{"compound": "Cs2Y2S3Te", "space_group": "P3m1", "system": "neutral Y vacancy (next to 6 S), 32-atom cell, from the pure elements", "method": "r2SCAN+D3(BJ)-ATM", "remark": "doubtful", "E_form [eV]": 10.00}